Calculated properties

Q: What does HSE give for V_O defect in the interface region of Al2O3 on Al0.25Ga0.75N(0001) (3.0 Å into the amorphous Al2O3 from interface 1, the Ga face, (0001), of Al0.25Ga0.75N against Al2O3, at a site bonded to 4 Al) (remark: one site in one model; this method missed its lab check; includes rebonding)?
A: The vertical CTL from q = +1 to q = 0 with respect to the Al0.25Ga0.75N VBM is 4.23 eV, the E_rel (q: +1 → 0, after the vertical transition) is 0.88 eV, the vertical CTL from q = 0 to q = +1 with respect to the Al0.25Ga0.75N VBM is 1.95 eV, the E_rel (q: 0 → +1, after the vertical transition) is 1.40 eV and the total mass-weighted displacement, +1/0 is 4.4 amu^½ Å.